DFT results

Calculations on a Ga atom (bonded to 4 O; 3.88 Å from the defect) at interstitial H (charge -1; as a hydroxyl; nearest metals Zn at 2.4 Å, Zn at 2.4 Å, In at 2.5 Å, Ga at 2.6 Å and In at 2.6 Å) in non-crystalline InGaZnO4 formed by cooling at 270 kelvin per picosecond with r2SCAN meta-GGA (remark: not checked against measurements; a learned potential made the glass; metals trap two of the electrons, and in HSE06 such forms are almost never as stable as charge +1; without the cell's charged background, about 0.2 eV higher per unit of positive charge; with the core hole its sign may differ) yield an initial-state Ga 1s binding-energy shift (relative to its element's mean in the defect-free film) of 0.16 eV and an initial-state Ga 1s binding-energy shift (relative to the same atom without the defect) of -0.02 eV.